First-principles data

| crystal | system | method | remark | result |
|---|---|---|---|---|
| reactant complex of the gas-phase reaction Hf(CH3CH(CH3)O)4 + SiH3OH → Hf(CH3CH(CH3)O)3(OSiH3) + CH3CH(CH3)OH | singlet; second reactant: a molecular model of a lone silanol, in its smallest model; surface modeled: silica | PBE0-D3(BJ)//ωB97X-D3(BJ) | not checked against measurements | ΔH(298 K) relative to separated reactants -62.0 kJ/mol |
| aqueous cleavage of the Si-Si bond of SiH(OSiH3)2-SiH3 (a cluster model of silicon's native oxide) by HF | with 3 extra explicit water molecules and 1 M etchant, via an associative route | r2SCAN-D4/SMD//B3LYP-D4 | this method missed its lab check; the change with temperature is unreliable | log₁₀(k_TST/s⁻¹) per bond (80 °C, [etchant] = 1 M) -1.1 |
| CO-covered Si-terminated ZrSi2(021) (c < a < b setting) | slab cell with a surface area of 0.92 nm² | r2SCAN+rVV10//rev-vdW-DF2 | not checked against measurements | average E_ads at 1.1 adsorbates/nm², negative for exothermic adsorption -1.13 eV; average E_ads at 4.4 adsorbates/nm², negative for exothermic adsorption -1.12 eV; average E_ads at 6.6 adsorbates/nm², negative for exothermic adsorption -1.10 eV; average E_ads at 8.7 adsorbates/nm², negative for exothermic adsorption -0.95 eV; average E_ads at 10.9 adsorbates/nm², negative for exothermic adsorption -0.81 eV |
| pristine (0001) facet of α-phase Al2O3 | surface O atom (bonded to H and 3 Al; 0.1 Å below the adsorbate-free surface's top heavy atom) beside reacted H2S (split into SH (on Al) and H (on O)), θ = 0.73 nm⁻² | r2SCAN ΔSCF on r2SCAN+rVV10 geometries | its lab check passed, but had no case like this; other products may be lower | O 1s BE (vs. E_vac of the adsorbate-free surface, one-point calibration to experiment) 537.83 eV; O 1s core-level shift with respect to the substrate line 2.49 eV; initial-state part of BE(O 1s) − BE(substrate O 1s) 1.79 eV; core-hole screening contribution to the O 1s BE shift relative to the substrate signal 0.70 eV |
| hydroxyl-covered monoclinic HfO2(-111) with OH densities of 2.3 nm⁻² (terminal) and 2.3 nm⁻² (bridging) | surface O atom (bonded to 3 Hf, and to Si of the adsorbate; 0.9 Å below the adsorbate-free surface's top heavy atom) beside reacted Si2Cl6 (split into Cl5Si2 (on Hf and O) and Cl (on Hf)), θ = 0.76 nm⁻² | r2SCAN+rVV10 | other products may be lower | d_min(O–Hf) 2.21 Å; O-Hf bond length (max) 2.51 Å; surface–adsorbate O–Si bond length 1.79 Å |
| gas-phase reaction MgClI → MgCl + I | - | a collision-limit estimate on ωB97M(2)//PBE0-D3(BJ) | not checked against measurements | log₁₀ of the upper-bound high-pressure-limit rate coefficient in s⁻¹ at 200 °C -19.0; log₁₀ of the upper-bound high-pressure-limit rate coefficient in s⁻¹ at 300 °C -12.9; log₁₀ of the upper-bound high-pressure-limit rate coefficient in s⁻¹ at 400 °C -8.6 |
| fourth transition state in the aqueous cleavage of the Si-N bond of Si(NHSiH3)F2-NHSiH3 (a cluster model of silicon nitride) by water | 3 further explicit waters, in pure water, associative path; at this point: Si-N breaks | B3LYP-D4/C-PCM | - | Si(central)–N(leaving) bond length 2.484 Å; imag. freq. (abs. value) 134 cm⁻¹ |
| amorphous phase of InGaZnO4 (270 K/ps quench) | Ga atom (with a share of the trapped electrons; neighbours O at 1.87, 1.93 and 2.06 Å; nearest metal In at 2.85 Å; 1.55 Å from the defect) at an O vacancy (charge 0; the missing O was bonded to 2 In, 1 Ga and 1 Zn; nearest metals Ga at 1.5 Å, Zn at 2.2 Å, In at 2.3 Å, In at 2.8 Å and Ga at 3.3 Å) | r2SCAN ΔSCF | not checked against measurements; a learned potential made the glass | Ga 2p chemical shift in binding energy, referenced to the average of all Ga sites in the defect-free film -0.58 eV |